compound & space group & system & theory & strong-absorption onset (α = 10 μm⁻¹) [eV] & reflectance (589 nm) [%] & real refractive index (589 nm) & k (589 nm) & real refractive index (193 nm) & k (193 nm) & measured \\
\hline
monoclinic CaSiP$_2$O$_8$ & C2/c & - & HSE06 & 9.138 & 6.232 & 1.665 & 0.000 & 1.802 & 0.000 & - \\
Ni2Se3 & Cmcm & - & r2SCAN+rVV10 & 0.862 & 43.52 & 3.583 & 2.091 & 1.623 & 1.338 & - \\
SiSn & P3m1 & - & r²SCAN & 1.910 & 45.31 & 4.948 & 0.902 & 0.790 & 2.346 & - \\
orthorhombic ordered TiCl$_{1.5}$Br$_{1.5}$ & Amm2 & (010) plane strained biaxially by +3% & rev-vdW-DF2 & 1.019 & 15.88 & 2.282 & 0.282 & 1.610 & 1.047 & - \\
orthorhombic MgPb$_3$Se$_3$Te & Pmm2 & - & LDA & 1.316 & 57.70 & 5.816 & 2.924 & 1.349 & 1.609 & - \\
tetragonal sodium indium fluoride Na$_5$InF$_8$ & I$\bar{4}$ & - & HSE06 & 7.771 & 2.341 & 1.361 & 0.000 & 1.465 & 0.000 & - \\
rhombohedral Sr$_2$CaB$_6$O$_{12}$ & R$\bar{3}$ & fixed Ba$_2$CaB$_6$O$_{12}$ cell & r2SCANh & 8.041 & 5.472 & 1.611 & 0.000 & 1.811 & 0.000 & - \\
β-dimagnesium diphosphate & - & - & LC-ωPBE & 14.83 & 3.271 & 1.442 & 0.000 & 1.476 & 0.000 & Mg2P2O7 (P21/c): refractive index = 1.602 \\
monoclinic Ba$_5$BiPO$_2$ & Cm & - & r²SCAN & 2.014 & 34.72 & 3.735 & 0.682 & 1.328 & 1.263 & - \\
rhombohedral Ba$_2$CaB$_6$O$_{12}$ & R$\bar{3}$ & - & mBJ & 8.521 & 4.895 & 1.568 & 0.000 & 1.716 & 0.000 & - \\
orthorhombic ordered Mg$_{0.4}$Cd$_{0.4}$Zn$_{0.2}$S & Imm2 & - & mBJ & 4.593 & 12.39 & 2.086 & 0.000 & 2.793 & 0.920 & - \\
rhombohedral ordered IrBiTe$_{0.25}$S$_{0.75}$ & R3 & - & MS-B86bl & 1.246 & 53.27 & 4.757 & 2.753 & 1.587 & 2.451 & - \\
In2AlPAs2 & Pm & - & PBEsol & 1.912 & 40.53 & 4.317 & 0.875 & 1.020 & 2.437 & - \\
Na4Y2ScInS8 & C2/m & +3% biaxial strain in the (100) plane & r²SCAN & 3.000 & 18.98 & 2.542 & 0.069 & 2.190 & 1.667 & - \\
rhombohedral LuSiO & R$\bar{3}$m & - & HSE06 & 2.425 & 31.36 & 3.541 & 0.121 & 1.606 & 1.960 & - \\
orthorhombic ordered Cd$_{0.25}$Mg$_{0.75}$Se & Pmm2 & - & HSE06 & 4.106 & 14.51 & 2.231 & 0.000 & 2.609 & 1.692 & - \\